DFT results

1. rhombohedral CSi3 in #166: DFT-PBE (remark: doubtful) density of states within about 0.4 eV of the Fermi level 0.186 states/eV per atom
2. monoclinic ordered GaAs0.5P0.5(010) in #8, 17.6 Å film: HSE06@PBE theoretical band gap 1.8 eV [measured: bulk GaAs0.5P0.5 (alloy, F-43m): band gap = 2.05 eV]
3. Sb4S4BrI3 in Pm, neutral S vacancy (site 3 of 4), 24-atom cell: PBE+D3(BJ) mean outward shift of the defect site's first shell of neighbours -0.147 Å, largest shift of a host atom 0.485 Å
4. hexagonal TaPbSe2(11-20) in #187, 6.8 Å film: AM05 work function 4.1 eV
5. cubic MoAl12(001) in #204, 7.5 Å film: DFT (r2SCAN) (remark: doubtful: it includes the strain energy of another functional's geometry) surface energy 1.2 J/m²
6. SiS2, thin film exposing the (110) face, about 10 Å thick, with O for the outermost S: HSE06@PBE theoretical smallest direct gap 4.408 eV
7. monoclinic ordered GeSb2Se0.5Te3.5 in #8, isolated sheet, 1 layer: PET-MAD-S 1.6 (machine-learned potential) (remark: doubtful: it includes the strain energy of another functional's geometry) energy of formation -0.1 eV per atom
8. cubic Be4ReGa in #216, neutral interstitial C, 24-atom cell, from the pure elements: DFT-PBEsol (remark: doubtful) defect formation energy 1.6 eV
9. NaAg2SbS4 in I-42m: PET-OMAD-S (machine-learned potential) volume 25 Å³ per atom
10. orthorhombic GeS2 in #72, neutral interstitial H, under -2.4% of biaxial strain in the (001) plane, 36-atom cell: rVV10 largest shift of a host atom 0.241 Å
11. rhombohedral SnSi11 in #146, neutral Si vacancy (site 2 of 7), 24-atom cell, Si-rich: DFT-PBE (remark: doubtful: it includes the strain energy of another functional's geometry) defect formation energy 2.5 eV
12. Au2Ge2Te5 in P-3m1, (11-20) surface, 8.4 Å film: DFT-PBE mean distance to the nearest neighbour 2.748 Å, distance between the film's outermost nuclei 6.662 Å, shortest distance between two atoms 2.661 Å
13. rhombohedral TiHfCN(11-20) in #160, 9.4 Å film: PET-OMAD-S (machine-learned potential) surface energy 3.3 J/m²
14. monoclinic ScSb3Se2Te4 in #6, isolated sheet, 2 layers: PBE+D3(BJ) (remark: doubtful) ionization potential 5.2 eV
15. hexagonal SiSbAsO7 in #173: DFT-PBE (remark: doubtful: the cell and its end members may not have kept one structure) energy of mixing from SiSb2O7 and SiAs2O7 in the P63/m structure 14.58 meV/atom
16. monoclinic ordered Na0.5Li0.5VO3(001) in #15, 8.0 Å film: DFT-PBEsol theoretical band gap 3.1 eV